Simulation summary

ordered Ge$_{0.25}$Si$_{0.75}$ (space group #31), +1.5% biaxial strain in the (001) plane, other dimensions held; LDA; E$_{strain}$: 5.880 meV/atom; mean in-plane stress σ$_∥$ (positive = tensile): 3.029 GPa